Calculated properties

With r²SCAN, we obtain for Hᵢ in α-YC₂ an E_bind (single H interstitial) of -0.85 eV, a ΔV_rel(H_i) of 1.2 Å3 and a ΔM_tot of the cell on adding one H atom of 0.00 Bohr magnetons.
Calculations on the (130) surface of Y2PdN [Cmcm] with LDA yield a γ_surf of 1.34 J/m2.
With r²SCAN, we obtain for Ba₂MnTiO₆ [#160] a calculated density of 6.01 g/cm³, an energy above the convex hull of competing phases of -3 meV/atom and a cohesive energy (E_coh) of 5.93 eV atom⁻¹.
Calculations on Sc3TaO7 [Cmcm] with r²SCAN yield a shear elastic modulus of 99.5 GPa and a modulus of elasticity in tension of 254 GPa.
Calculations on BiNb₃O₁₀ [#70] with r²SCAN yield a magnetization M of 0.00 μB/atom.
With r²SCAN, we obtain for Ca₂MgPd₁₃Si₂ [#107] a calculated energy band gap of 0.00 eV.
With RPBE, we obtain for Ti₂TaC₃ [#71] (slab: large) a DFT (RPBE) adsorption energy for H* of -0.08 eV.
Calculations on Mg₂Cu₃Si [#194] with r²SCAN yield a shear elastic modulus of 73 GPa and a modulus of elasticity in tension of 180 GPa.
Calculations on Y₃Ni₂₅ [#164] with r²SCAN yield a calculated density of 8.28 g/cm³, an energy above the convex hull of competing phases of 47 meV/atom, a cohesive energy (E_coh) of 4.74 eV atom⁻¹ and a D(E_F) of 0.98 per eV per atom.
With r2SCAN+rVV10, we obtain for Pt₁₇Te₃₁ [#156] a K_0 of 66 GPa.
Calculations on bct Fe₃B with r²SCAN yield a calculated density of 7.53 g/cm³, an energy above the convex hull of competing phases of 37 meV/atom, a cohesive energy (E_coh) of 5.19 eV atom⁻¹ and a D(E_F) of 0.51 per eV per atom. When it is measured, the density is 7.3 g/cm³ (tetragonal, theoretical density).
With r²SCAN, we obtain for DyRuSi2 [P21/m] (remark: 4f moments left out) a magnetization M of 0.00 μB/atom.